Computed values

| formula | space group | system | functional | remark | result |
|---|---|---|---|---|---|
| orthorhombic CaTaNb2O6 | Amm2 | (100) plane strained biaxially by -1.5% | PBEsol | - | longest center-to-vertex distance in the Nb coordination polyhedron 2.156 Å; out-of-plane strain ε⊥ for the (100) orientation 0.858 % |
| monoclinic Si2GeO6 | C2 | uniaxial strain ∥ [100]: +1.5%, transverse dimensions constant | PBE0@PBE | - | computed band gap 7.22 eV |
| Ca2MgPbGe2 | P-4m2 | - | MACE-MPA-0 (machine-learned potential) | - | V/N 28.1 Å3/atom |
| rock-salt lead monotelluride | - | (001) plane strained biaxially by +1% | PET-OMat-S (machine-learned potential) | - | energy relative to the unstrained structure 2.145 meV/atom; mean in-plane normal stress in the tension-positive convention 0.945 GPa |
| orthorhombic dinickel germanide | - | (001) plane strained biaxially by -1.5% | WC | - | computed band gap 0.00 eV |
| Pt2OTe | - | ultrathin sheet | LDA | - | computed band gap 0.00 eV |
| tetragonal ordered Hf0.5Zr0.5O2 | P-4m2 | - | PBEsol | - | ε∞ (isotropic average) 5.268; long-wavelength index of refraction (isotropic average) 2.295; birefringence n∥ − n⊥ relative to the optic axis -0.134 |
| tetragonal MgSnZn2O4 | P-42m | +1.6% [001] uniaxial strain | mBJ | - | effective mass of electrons 0.59 mₑ |
| NbMo3S7Se | Pm | - | GFN1-xTB (tight binding) | doubtful: it relaxed to a cell whose proportions differ from the given one's by over 8%; without LO-TO splitting | top zone-centre optical mode 391 cm^-1 |
| orthorhombic HfZrTi2O8 | C222 | +0.8% [001] uniaxial strain | PBEsol | - | a-axis lattice constant 5.469 Å; b 10.06 Å; lattice constant c 5.536 Å; mass density 5.383 g/cm3; average nearest-neighbor distance ⟨dNN⟩ 1.979 Å; shortest Zr nearest-neighbour distance 2.029 Å |
| tetragonal double perovskite Sr2IrCoO6 | - | - | LDA | - | magnetic moment 0.58 μB per atom |
| orthorhombic Nb2CN | Pmmm | +1.5% [010] uniaxial strain | MACE-MPA-0 (machine-learned potential) | - | V/N 11.2 Å3/atom |